Simulation summary

hybrid DFT (HSE06) run on F on O's site in amorphous InGaZnO4 of low density (5.24 g/cm³), at an O site originally bonded to Zn at 1.86 Å, Zn at 1.89 Å, In at 2.05 Å (remark: a learned potential made the glass; not checked against measurements; one site in one model) finished: reaction energy for filling the oxygen vacancy with ½F₂ (charge state 0 → +1, Fermi level at the CBM, negative if favorable) = -4.12 eV, reaction energy for filling the oxygen vacancy with ½F₂ (charge state +2 → +1, Fermi level at the CBM, negative if favorable) = -4.65 eV